DFT results

PBE gives KSiF5 (space group No. 194) a calculated band gap of 6.58 eV. HSE06 gives ordered Ba0.5Sr0.5AgAs (space group No. 164) a calculated band gap of 0.48 eV. DD-RSH-CAM with spin-orbit coupling predicts that Rb2NaInBr6 (space group Fm-3m) has a calculated band gap of 4.79 eV. HSE06 gives LiRhGeO4 (space group No. 74) a calculated band gap of 3.68 eV.